{"formula": "monoclinic Al2B3P5", "sg": "Cm", "case": "(010) slab, thickness t = 3.4 Å", "xc": "LDA", "remark": "doubtful: it includes the strain energy of another functional's geometry", "E_surf [J m-2]": 0.97}
{"formula": "monoclinic VReSi4", "sg": "C2/m", "case": "(100) slab, thickness t = 11.5 Å", "xc": "PBE", "remark": "doubtful: it includes the strain energy of another functional's geometry", "E_surf [J m-2]": 2.46}
{"formula": "monoclinic RuNiGe2", "sg": "P21", "case": "(100) slab, thickness t = 4.8 Å", "xc": "r2SCAN+rVV10", "E_surf [J m-2]": 1.74}
{"formula": "orthorhombic CoNiSi4", "sg": "Pmmn", "case": "(100) slab, thickness t = 7.5 Å", "xc": "LDA", "remark": "doubtful: it includes the strain energy of another functional's geometry", "E_surf [J m-2]": 1.88}
{"formula": "trigonal PdAuSn2", "sg": "P-3m1", "case": "(10-10) slab, thickness t = 3.7 Å", "xc": "PET-OMAD-S (machine-learned potential)", "E_surf [J m-2]": 0.78}
{"formula": "trigonal Sr2PH", "sg": "P3m1", "case": "(11-20) slab, thickness t = 8.8 Å", "xc": "PBEsol", "E_surf [J m-2]": 0.60}
{"formula": "wurtzite gallium monoarsenide", "case": "(11-20) slab, thickness t = 8.0 Å", "xc": "PBEsol", "E_surf [J m-2]": 0.59, "lab value": "GaAs (zinc-blende, F-43m): surface energy 0.86 J/m² ((110) face)"}
{"formula": "rhombohedral TaCu", "sg": "R-3m", "case": "(10-10) slab, thickness t = 4.0 Å", "xc": "PBEsol", "E_surf [J m-2]": 2.22}
{"formula": "rhombohedral germanium(II) telluride", "case": "(11-20) slab, thickness t = 8.4 Å", "xc": "LDA", "remark": "doubtful: it includes the strain energy of another functional's geometry", "E_surf [J m-2]": 0.46}
{"formula": "NiRu", "sg": "P4/mmm", "case": "(110) surface, 9.0 Å film", "xc": "PET-OMat-S (machine-learned potential)", "E_surf [J m-2]": 2.45}
{"formula": "rhombohedral elemental antimony", "sg": "R-3m", "case": "(10-11) slab, thickness t = 10.8 Å", "xc": "PBE", "E_surf [J m-2]": 0.28}
{"formula": "cubic nickel", "sg": "Fm-3m", "case": "(001) slab, thickness t = 3.5 Å", "xc": "LDA", "remark": "doubtful: it includes the strain energy of another functional's geometry", "E_surf [J m-2]": 2.89, "lab value": "Ni (Fm-3m): mean surface energy 1.94 J/m² (at melting point, in vacuum, zero creep)"}
{"formula": "monoclinic Li2GaAlO4", "sg": "C2/m", "case": "(010) slab, thickness t = 4.3 Å", "xc": "PBEsol", "E_surf [J m-2]": 2.02}
{"formula": "tetragonal La2Ni2In", "sg": "P4/mbm", "case": "(100) slab, thickness t = 3.8 Å", "xc": "LDA", "remark": "doubtful: it includes the strain energy of another functional's geometry", "E_surf [J m-2]": 1.19}
{"formula": "orthorhombic TiSnS4", "sg": "Imma", "case": "(110) slab, thickness t = 5.0 Å", "xc": "PET-OMAD-S (machine-learned potential)", "E_surf [J m-2]": 0.35}
{"formula": "tetragonal dizirconium silicide", "sg": "I4/mcm", "case": "(101) slab, thickness t = 4.1 Å", "xc": "RPBE", "remark": "doubtful: it includes the strain energy of another functional's geometry", "E_surf [J m-2]": 1.79}
{"formula": "NiAs-type manganese monotelluride", "case": "(11-20) slab, thickness t = 4.2 Å", "xc": "LDA", "remark": "not the ground state; doubtful: it includes the strain energy of another functional's geometry", "E_surf [J m-2]": 0.52}
{"formula": "TaNbN2", "sg": "P-6m2", "case": "(11-20) surface, 7.4 Å film", "xc": "PBE", "E_surf [J m-2]": 2.50}
{"formula": "rhombohedral In2Ga2AlAs5", "sg": "R3m", "case": "(11-20) slab, thickness t = 4.1 Å", "xc": "LDA", "remark": "doubtful: it includes the strain energy of another functional's geometry", "E_surf [J m-2]": 0.59}
{"formula": "CrB-type YbSi", "case": "(001) slab, thickness t = 3.8 Å", "xc": "PET-OMat-S (machine-learned potential)", "E_surf [J m-2]": 1.28}
{"formula": "LaCuOSe", "sg": "P4/nmm", "case": "(100) surface, 6.0 Å film", "xc": "SevenNet-l3i5+D3(BJ) (machine-learned potential)", "E_surf [J m-2]": 1.06}
{"formula": "AlB3N3P", "sg": "Cm", "case": "(010) surface, 7.0 Å film", "xc": "PET-MAD-S 1.6 (machine-learned potential)", "E_surf [J m-2]": 1.08}
{"formula": "orthorhombic Zn3SO2", "sg": "Cmc21", "case": "(110) slab, thickness t = 15.3 Å", "xc": "PBEsol", "E_surf [J m-2]": 0.66}
{"formula": "monoclinic TiTaSi4", "sg": "C2/m", "case": "(110) slab, thickness t = 6.8 Å", "xc": "r²SCAN", "remark": "doubtful: it includes the strain energy of another functional's geometry", "E_surf [J m-2]": 1.87}
{"formula": "cubic AuGa2", "sg": "Fm-3m", "case": "(110) slab, thickness t = 8.8 Å", "xc": "PBE+D3", "remark": "doubtful: it includes the strain energy of another functional's geometry", "E_surf [J m-2]": 1.01}
{"formula": "rhombohedral LiNbS3", "sg": "R3c", "case": "(11-20) slab, thickness t = 6.3 Å", "xc": "PBE", "E_surf [J m-2]": 0.25}
{"formula": "layered perovskite distrontium titanate", "case": "(001) slab, thickness t = 12.5 Å", "xc": "PBEsol", "E_surf [J m-2]": 0.72}
{"formula": "galena (lead monosulfide)", "sg": "Fm-3m", "case": "(001) slab, thickness t = 17.7 Å", "xc": "PET-OMat-S (machine-learned potential)", "E_surf [J m-2]": 0.15}
{"formula": "orthorhombic IrPtSi2", "sg": "Pmn21", "case": "(100) slab, thickness t = 7.1 Å", "xc": "PET-OMat-S (machine-learned potential)", "E_surf [J m-2]": 1.76}
{"formula": "rhombohedral Si2CGe", "sg": "R3m", "case": "(11-20) slab, thickness t = 5.3 Å", "xc": "PBE+D3(BJ)", "E_surf [J m-2]": 1.50}
{"formula": "hexagonal BaSn3", "sg": "P63/mmc", "case": "(0001) slab, thickness t = 5.4 Å", "xc": "PBEsol", "E_surf [J m-2]": 0.49}
{"formula": "orthorhombic hafnium germanate", "sg": "Cmmm", "case": "(100) slab, thickness t = 9.8 Å", "xc": "revTPSS", "remark": "doubtful: it includes the strain energy of another functional's geometry", "E_surf [J m-2]": 1.07}